- the reaction Ru(C2H5)* + O* → Ru(CH3CH)* + OH* on Ru(0001): r2SCAN+rVV10//rev-vdW-DF2 (remark: the same calculation in rev-vdW-DF2 missed its lab check) activation barrier with respect to the separately adsorbed reactants 1.45 eV
- a Si dangling bond (backed by three Si) near the interface of HfO2/SiO2 on Si(001), 0.4 Å into the Si from interface 1, the upper (001) face of Si against SiO2, total charge 0, reaction: Si-H → bare Si + H in a nearby bond: RPBE + transition-state theory with a kT/h prefactor (remark: one path at one site in one model; the products have a lower arrangement; the same calculation in HSE06 missed its lab check) base-10 logarithm of the reverse rate constant (s⁻¹) including zero-point energy at 125 °C 7.1, base-10 logarithm of the reverse rate constant (s⁻¹) including zero-point energy at 400 °C 9.7
- the gas-phase reaction WH2Cp2 → WHCp2 + H: PBE0-D3(BJ) (remark: not checked against measurements) ΔH_rxn at 298 K 299.1 kJ/mol, reaction entropy change, ΔS_r, at 298 K and 1 bar 126 J/(mol K)
- bare W(110) versus amorphous Si3N4 with 4.3 NH2 and 4.3 NH per nm², initial uptake of trichloro(cyclopentadienyl)hafnium after the inhibitor acetic acid (100 Pa; a full layer wherever it stays), gas-phase precursor at a pressure of 10 Pa: transition-state theory on r2SCAN+rVV10 (no better than guessing on published processes) (remark: this method missed its lab check on sticking probabilities; first steps on ideal surfaces, not a film's selectivity; one patch of a glass that a learned potential made; the limits are for a further step that takes 1 s or no time; the slab has a lower form; this approach missed its lab check on selectivity; uptake on Si3N4 may be too low; uptake on W(110) is rough) log10 uptake-rate ratio, W(110) over Si3N4, at 150 °C (lower bound) -19.7, log10 uptake-rate ratio, W(110) over Si3N4, at 250 °C (lower bound) -18.0, log10 uptake-rate ratio, W(110) over Si3N4, at 350 °C (lower bound) -16.9, upper limit of the common logarithm of the uptake rate on W(110) divided by that on Si3N4, 150 °C -12.7, upper limit of the common logarithm of the uptake rate on W(110) divided by that on Si3N4, 250 °C -9.9, upper limit of the common logarithm of the uptake rate on W(110) divided by that on Si3N4, 350 °C -8.0